DFT results

| crystal | system | functional | remark | WF [eV] |
|---|---|---|---|---|
| HfPtS$_2$Te$_2$ | nanosheet | DFT (r2SCAN) | doubtful | 4.53 |
| WMoReS$_6$ | nanosheet | MS2 | - | 4.35 |